DFT results

missing oxygen atom near the interface of o-HfO2(100) on a-SiO2, interface 2, depth 2.1 Å into a-SiO2, 2 silicon neighbors by HISS (remark: one site in one model; shallow levels aren't counted) -> equilibrium defect charge state for E_F at the orthorhombic HfO2 VBM 2 e, stable charge state (E_F at CBM of orthorhombic HfO2) 0.00 e